Computed values

β-Zn2V2O7 (space group C2/m) by AM05+U → effective mass of electrons 1.37 m_0
Sr2ZrTiO6 (space group Pmm2) by r²SCAN → effective mass of electrons 1.94 m_0
GaTe, sheet by LDA → effective mass of electrons 0.29 m_0
InGaO3 (space group R32) by RPBE → effective mass of electrons 0.15 m_0
rhombohedral ordered Al0.5In0.5N (space group R-3m) by PBE → effective mass of electrons 0.17 m_0
indium monosulfide, freestanding sheet, -1.2% uniaxial strain along the shortest lattice vector by PBE+D3(BJ)+SOC → effective mass of electrons 0.25 m_0
rhombohedral BiAlO3, uniaxial strain ε = +2.4% along [0001] by PBEsol → effective mass of electrons 0.40 m_0
rhombohedral ordered Sn0.5Ge2.5N4 (space group R-3m) by PBE → effective mass of electrons 0.15 m_0